Computed values

| compound | system | functional | remark | Zn 2p core-level binding energy shift relative to the Zn average in the defect-free film [eV] |
|---|---|---|---|---|
| amorphous InGaZnO₄ generated with a cooling rate of 3 K/ps | Zn atom (with a share of the trapped electrons; neighbours O at 2.08, 2.09 and 2.12 Å; nearest metal Ga at 2.38 Å; 4.52 Å from the defect) at interstitial H (charge -1; as a hydroxyl; nearest metals Zn at 2.5 Å, Ga at 2.7 Å, Ga at 2.8 Å, Zn at 2.8 Å and In at 2.9 Å) | LAK ΔSCF on r²SCAN geometries | not checked against measurements; a learned potential made the glass; metals trap two of the electrons, and in HSE06 such forms are almost never as stable as charge +1; without the cell's charged background, about 0.2 eV higher per unit of positive charge | 0.06 |